First-principles data

At the r2SCAN+rVV10 level, an N atom (bonded to 3 H, and to Zr of the surface; donating an H bond to O) of intact adsorbed NH3 on pristine monoclinic ZrO<sub>2</sub>(-111) (coverage 0.75 per nm²) shows a smallest bonded N–H distance of 1.01 Å, a maximum N–H bond length of 1.02 Å, a N–Zr bond length to the surface of 2.38 Å, a H-bond distance between its own H and the accepting O atom of 2.20 Å and a height h above the top non-H atom of the adsorbate-free slab of 1.2 Å.